Simulation summary

Q: What does r²SCAN give for NiAs-type TiS?
A: The enthalpy of formation is -1.61 eV atom⁻¹.
Measurements on it find a formation enthalpy of -65 kcal/mol (298 K).